First-principles data

gaseous (2,4-dimethylpentadienyl)(ethylcyclopentadienyl)ruthenium (Ru(EtCp)(dmpd)), C atom (bonded to H, 2 C and Ru; C-C 1.43 Å, C-Ru 2.18 Å), isolated-molecule calculation by r2SCAN ΔSCF on r2SCAN+rVV10 geometries (remark: its lab check passed, but lacked some of these elements) → C 1s binding energy (referenced to the vacuum level, calibrated to one measured line) 289.97 eV, C 1s core-level shift with respect to C bound to 4 H atoms in gaseous CH4 -0.87 eV, C 1s initial-state shift vs. C bound to 4 H in CH4(g) 0.99 eV, final-state contribution to the C 1s core-level shift relative to C bonded to 4 H in gas-phase CH4 -1.86 eV
gas-phase ion-pair formation e⁻ + Ni(OH)(Me-amd) → Ni(Me-amd)⁺ + OH⁻ + e⁻, Me-amd: N,N'-dimethylacetamidinato by ωB97M-V//ωB97X-D3(BJ) (remark: not checked against measurements) → 0 K thermochemical threshold energy 8.57 eV